With r2SCAN, we obtain for Al₂IrCr₂B₂ (Cmmm) a site-averaged Cr spin moment (incl. induced contributions) of 0.40 μB. With r2SCAN, we obtain for ZrMnS₃ (P2₁/m) a site-averaged Mn spin moment (incl. induced contributions) of 4.94 μB.